First-principles data

TM run on Hf6AlAs2(10-10) surface (P-62m), 6.3 Å film (remark: doubtful: it includes the strain energy of another functional's geometry) finished: surface energy = 2.06 J/m²
LDA run on BeAs2 (C2/c), Pb_As center (site 2 of 5), 1 in 16 (remark: doubtful: it includes the strain energy of another functional's geometry) finished: substitution energy = 1.36 eV
HSE06 run on NbIn (I4/mmm), Nb_In⁰ center, 24-atom cell finished: density of states within about 0.4 eV of the Fermi level = 0.502 states/eV per atom
r²SCAN run on Sn2Ge5Si (Pm), neutral Sn vacancy (next to 2 Ge and 2 Si), 32-atom cell finished: density of states within about 0.4 eV of the Fermi level = 0.225 states/eV per atom
PBEsol+D3 run on Li8O2BrCl3 (Amm2) (remark: doubtful) finished: hole mass (harmonic mean over directions) = 1.661 m_e
rSCAN run on LaTlInBiSe4 (P2/m) finished: hole mass (harmonic mean over directions) = 0.335 m_e
r²SCAN run on ScCoPtGa(110) surface (F-43m), 8.7 Å film finished: net magnetic moment = 0.28 μB per atom
PBEsol run on TaPd (P4/nmm), Ga substituting for Ta, 1 in 16 finished: substitution energy = -0.25 eV